DFT results

When an intermediate formed when NiCl2 undergoes gas-phase ligand exchange with BH3 to yield NiHCl and BH2Cl (spin multiplicity 3, containing both old and new bonds) is calculated with PW6B95-D3(BJ)//ωB97X-D3(BJ) (remark: not checked against measurements), the enthalpy at 298 K relative to the separated reactants is -129.9 kJ/mol.
When the reactant complex of the gas-phase reaction Hf(CH3O)3Cp + SiH3OH → Hf(OSiH3)(CH3O)2Cp + CH3OH (singlet; second reactant: a molecular model of a lone silanol, in its smallest model; surface modeled: silica) is calculated with ωB97M-V//ωB97X-D3(BJ) (remark: not checked against measurements), the enthalpy at 298 K relative to the separated reactants is -54.3 kJ/mol.
When the MoCl5···HOSiH2OSiH2OH reactant complex on the gas-phase pathway to Mo(OSiH2OSiH2OH)Cl4 + HCl (doublet; path: proton relay through the neighboring OH; second reactant: a molecular model of a pair of neighbouring silanols; surface modeled: silica) is calculated with PW6B95-D3(BJ)//ωB97X-D3(BJ) (remark: not checked against measurements), the enthalpy at 298 K relative to the separated reactants is -69.2 kJ/mol.
We ran ωB97M-V//ωB97X-D3(BJ) on an intermediate of the gas-phase ligand exchange Cu(P(CH3)3)Cp + AlH3 → CuH(P(CH3)3) + AlH2Cp (singlet, with both the old and the new bonds) (remark: not checked against measurements) and found that its enthalpy at 298 K relative to the separated reactants is -102.4 kJ/mol.
We ran ωB97M-V//ωB97X-D3(BJ) on the entrance-channel complex of the gas-phase TiBr4 + CH3 → TiBr3 + CH3Br abstraction (multiplicity = 2) (remark: not checked against measurements) and found that its enthalpy at 298 K relative to the separated reactants is -1.6 kJ/mol.
When the reactant complex of the gas-phase protolysis SiH2Cl2 + HN(CH3)2 → SiHCl2N(CH3)2 + H2 (singlet) is calculated with ωB97M-V//ωB97X-D3(BJ) (remark: not checked against measurements), the enthalpy at 298 K relative to the separated reactants is -37.6 kJ/mol.
When an intermediate of the gas-phase oxidative addition Ru(chd)(CO)2 + H2 → RuH2(chd)(CO)2 (singlet, with both the old and the new bonds; chd: 1,3-cyclohexadiene) is calculated with PBE0-D3(BJ)//ωB97X-D3(BJ) (remark: not checked against measurements), the enthalpy at 298 K relative to the separated reactants is -73.3 kJ/mol.
We ran r2SCAN-D4//ωB97X-D3(BJ) on the product complex for the gas-phase ligand-exchange reaction InCl3 + AlI3 → InCl2I + AlClI2 (spin multiplicity 1) (remark: not checked against measurements) and found that its enthalpy at 298 K relative to the separated reactants is -170.0 kJ/mol.
We ran ωB97M-V//ωB97X-D3(BJ) on the product complex of the gas-phase reaction Al(CH3CH(CH3)O)(CH3)2 + SiH(OSiH3)3 → AlH(CH3CH(CH3)O)(CH3) + Si(CH3)(OSiH3)3 (singlet; second reactant: a molecular model of a hydride; surface modeled: silica) (remark: not checked against measurements) and found that its enthalpy at 298 K relative to the separated reactants is -112.1 kJ/mol.
When the reactant complex of the gas-phase ligand exchange Ru(C2H5)Cp(CO)2 + AlH3 → RuHCp(CO)2 + AlH2(C2H5) (singlet) is calculated with PBE0-D3(BJ)//ωB97X-D3(BJ) (remark: not checked against measurements), the enthalpy at 298 K relative to the separated reactants is -39.5 kJ/mol.
We ran PBE0-D3(BJ)//ωB97X-D3(BJ) on an intermediate formed when Ta(CH3O)5 undergoes gas-phase ligand exchange with BH3 to yield TaH(CH3O)4 and BH2OCH3 (singlet, with both the reactant and the product bonds) (remark: not checked against measurements) and found that its enthalpy at 298 K relative to the separated reactants is -147.0 kJ/mol.
When the reactant complex of the gas-phase reaction H2O + Si(OH)3(Si(OH)3) → SiH(OH)3 + Si(OH)4 (singlet; second reactant: a molecular model of an oxygen vacancy, which is an Si-Si bond; surface modeled: silica) is calculated with ωB97M-V//ωB97X-D3(BJ) (remark: not checked against measurements), the enthalpy at 298 K relative to the separated reactants is -38.7 kJ/mol.
We ran PW6B95-D3(BJ)//ωB97X-D3(BJ) on the reactant complex of the gas-phase reaction HCl + Si(NH2)3 → H + SiCl(NH2)3 (doublet; second reactant: a molecular model of a K centre, which is a threefold Si with an unpaired electron; surface modeled: silicon nitride) (remark: not checked against measurements) and found that its enthalpy at 298 K relative to the separated reactants is -29.3 kJ/mol.
When the product complex of the gas-phase reaction Ru(EtCp)2 + SiH(NH2)3 → RuH(EtCp) + Si(NH2)3(cyclo[C(CH2CH3)CHCHCHCH]) (singlet; second reactant: a molecular model of a hydride on nitride; surface modeled: silicon nitride) is calculated with PW6B95-D3(BJ)//ωB97X-D3(BJ) (remark: not checked against measurements), the enthalpy at 298 K relative to the separated reactants is 101.8 kJ/mol.
When the entrance-channel complex of the gas-phase ZrCl4 + SiH3N(CH3)2 → Zr(N(CH3)2)Cl3 + SiH3Cl exchange reaction (spin multiplicity 1) is calculated with ωB97M-V//ωB97X-D3(BJ) (remark: not checked against measurements), the enthalpy at 298 K relative to the separated reactants is -77.1 kJ/mol.
We ran r2SCAN-D4//ωB97X-D3(BJ) on the IrCl(CO)3···H pre-reaction complex for gas-phase abstraction leading to Ir(CO)3 + HCl (multiplicity = 2) (remark: not checked against measurements; strong spin-orbit coupling is left out) and found that its enthalpy at 298 K relative to the separated reactants is -163.7 kJ/mol.